formula, theory, remark, segregation energy from its most stable site in bulk Ir (negative if bound) [eV]
grain-boundary diffusion of S along the Σ11 (113)[1-10] symmetric tilt boundary of fcc Ir, DFT-PBEsol, the same calculation in r2SCAN missed its lab check, -0.88